Simulation summary

DFT (PBEsol) gives ZrTi₅WN₇ (R3m) a mean atomic volume of 9.7 Å³/atom.
r2SCAN meta-GGA gives RhPdBaGe₂ (F222) (ordered F222 structure) a mean atomic volume of 22.0 Å³/atom.
BEEF-vdW predicts that Hg₃Cd₅S₈ (P3m1) (ordering with P3m1 symmetry, 25% of pairs unlike) has a mean atomic volume of 27.1 Å³/atom.
SevenNet-l3i5 (machine-learned potential) predicts that Ag₂YbLiSb₂ (P-3m1) has a mean atomic volume of 23.1 Å³/atom.
r2SCAN meta-GGA gives Ti3Co3GeSi2 (P-6) a mean atomic volume of 13.0 Å³/atom.
r2SCAN+SOC gives UNi5 (F-43m) (+3% biaxial strain in the (001) plane) a mean atomic volume of 12.8 Å³/atom.
SevenNet-l3i5 (machine-learned potential) gives TiHgCu₂S₄ (I-42m) (uniaxial strain ε = +1.5% along [100]) a mean atomic volume of 20.7 Å³/atom.
Stillinger-Weber (force field) gives Zn₂HgCdS₄ (Pm) a mean atomic volume of 22.3 Å³/atom.
DFT (PBEsol) gives MnRb₂I₆ (Fm-3m) a mean atomic volume of 37.5 Å³/atom.
DFT (PBEsol) gives kesterite Cu2ZnGeS4 (I-4) (-3% uniaxial strain along [110]) a mean atomic volume of 18.1 Å³/atom.
PET-OMat-S (machine-learned potential) predicts that NaIn4I5 (R-3m) has a mean atomic volume of 42.0 Å³/atom.
GFN1-xTB (tight binding) predicts that Nb15Al (Pm-3m) has a mean atomic volume of 18.3 Å³/atom.